According to r2SCAN, an O atom (bonded to 1 In, 1 Ga and 1 Zn; 3.67 Å from the defect) at an O vacancy (charge +2; the missing O was bonded to 2 In, 1 Ga and 1 Zn; nearest metals In at 2.0 Å, Zn at 2.1 Å, Ga at 2.3 Å, In at 2.8 Å and In at 2.8 Å) in amorphous InGaZnO4 quenched at 3 K/ps (remark: not checked against measurements; a learned potential made the glass; includes a lasting rearrangement of the glass; without the cell's charged background, about 0.2 eV higher per unit of positive charge; with the core hole its sign may differ) has an O 1s binding energy shift in the initial-state approximation, relative to the O mean in the pristine film of 0.05 eV and a change in the atom's initial-state O 1s binding energy on introducing the defect of -0.26 eV.